(010)-oriented RuSbAs surface (#14), 6.4 Å thick film by HSE06 → computed minimum direct band gap 0.619 eV
NpSi3 (#123), substitutional hafnium impurity at the neptunium site (Hf_Np), 1 out of 8 by PBEsol → lattice parameter a 3.969 Å, unit cell dimension c 3.919 Å, average distance from the dopant site to its 12 nearest neighbors 2.790 Å, change in average atomic volume -0.625 %
TiTaMnIr, film with its surfaces parallel to the (110) planes, ~9 Å thick, outermost Ir replaced by Pt by PBEsol → mean distance to the closest neighbouring atom 2.553 Å, thickness t measured between outermost atomic centres 6.718 Å, shortest interatomic distance between a substituted site and the remainder of the film 2.592 Å
UAl3 (Pm-3m), Sn substituting for Al, 1 in 24 by r²SCAN (remark: not the ground state; doubtful) → net magnetic moment of the simulation cell (spin only) 20.91 μ_B
GdNiZn (P31m), Al substituting for Ni (9-fold site), 1 in 9 by r²SCAN (remark: doubtful: it includes the strain energy of another functional's geometry) → energy of substitution 0.42 eV
Co3NiCu2 (#187) by PET-OMat-S (machine-learned potential) (remark: without LO-TO splitting) → maximum zone-center phonon frequency (no LO-TO splitting) 280 cm⁻¹
TaRu2RhAl2 (#99), neutral tantalum-site vacancy (V_Ta) (8-fold site), 48-atom supercell, elemental reference states by PBEsol (remark: doubtful) → formation energy E_f 3.90 eV
(101)-oriented La2Ta2O5Se2 surface (#139), 4.0 Å thick film by HSE06 (remark: doubtful: it includes the strain energy of another functional's geometry) → surface energy σ 0.75 J m⁻²